crystal & space group & system & theory & remark & result \\
\hline
La(CN2)Cl & P21/m & La vacancy & r2SCAN with HSE06 band edges & - & 0–0 transition energy for electron capture starting from charge state -2 2.90 eV; relaxation energy for electron capture in charge state -2 0.72 eV; ⟨ħω⟩ (e⁻ capture, initial q = -2) 48 meV; lower-bound Huang-Rhys factor for capture of an electron by the defect with charge -2 14.9; classical barrier for nonradiative electron capture in the -2 charge state 1.67 eV; emission maximum assuming radiative electron capture by a center of charge -2 2.19 eV \\
Ca3BN3 & P4/mmm & point defect V_N, 1c site (0.5, 0.5, 0) & r2SCAN with HSE06 band edges & further charges may be stable & number of unpaired electrons (q = +2) 1; number of unpaired electrons (q = +1) 0.00 \\
AgCuIn2Se4 (101) & I-4 & terminated by Cu over Se and Ag, from the bulk band edges & HSE06 & - & EA 5.0 eV \\
La2MgGeO6 & R-3 & (10-14) surface, ending in O over O and La2MgGeO2, from the bulk band edges & HSE06 & - & ionization potential (IP) 7.4 eV \\
CsRb2SiF7 & P4/mbm & (110) surface, ending in half a plane of Cs2F2 over Rb & r2SCAN & - & shift of the outer Cs atoms toward the vacuum, relative to the slab midplane -0.14 Å; shift of the outer F atoms toward the vacuum, relative to the slab midplane -0.22 Å \\
SrGaGeH (10-10) & P3m1 & terminated by Sr over Ge, from the bulk band edges & HSE06 & - & EA 1.3 eV \\
Sr3P14 & P21/c & point defect Se_P, Wyckoff 4e, x = 0.43, y = 0.55, z = 0.82 & r2SCAN with HSE06 band edges & further charges may be stable & (+/0) level relative to the valence band maximum 1.56 eV; (+/0) level's depth below the conduction band minimum 0.98 eV; (0/-) level relative to the valence band maximum 1.80 eV; (0/-) level's depth below the conduction band minimum 0.74 eV \\
CrVS4 & C2 & - & r2SCAN+rVV10 & - & calculated band gap 0.3 eV \\
Cu2V1.5As0.5O7 & C2/c & random solid solution & r2SCAN & - & average sphere-integrated spin moment magnitude per Cu atom 0.67 μB \\
c-indium(III) oxide & - & Al_In–Mo_In & HSE06 & - & (3+/2+) level relative to the valence band maximum 1.68 eV; (3+/2+) level's depth below the conduction band minimum 0.93 eV; (2+/+) level relative to the valence band maximum 2.43 eV; (2+/+) level's depth below the conduction band minimum 0.18 eV \\
Zn4TeSe3 & P-43m & point defect Te_Zn & r2SCAN+rVV10 with HSE06 band edges & - & number of unpaired electrons (q = +2) 0.00; number of unpaired electrons (q = +1) 1; number of unpaired electrons (q = 0) 0.00; number of unpaired electrons (q = -1) 1; number of unpaired electrons (q = -2) 0.00 \\
CaF2 & Fm-3m & La on Ca's site next to interstitial H & HSE06 & the host may rearrange around La_Ca–H_i(-1) & net spin magnetic moment ms at defect charge -1 1 μB \\
AgV2S4 & P3m1 & - & r2SCAN+rVV10 & - & E_exfol 26.9 meV Å⁻²; exfoliation energy per atom 35 meV per atom; exfoliation energy for a more favorable stacking order 27.4 meV Å⁻²; density of states D(EF) of the free-standing layer 0.30 per eV per atom; monolayer work function 5.96 eV \\
C15 ScAl2 & Fd-3m & neutral Al vacancy, Al-rich & r2SCAN & - & formation enthalpy 2.1 eV \\
Ag2NiScF7 & Imm2 & Ag vacancy hopping, ion charge: 1, path: the easiest that leads in all three directions & r2SCAN+U on a learned potential's paths & - & 3D migration barrier 0.46 eV \\
3C-silicon carbide & - & Al_Si–V_Si & HSE06 & Al_Si–v_Si can rearrange into a lower defect & net spin magnetic moment ms at defect charge -2 3 μB \\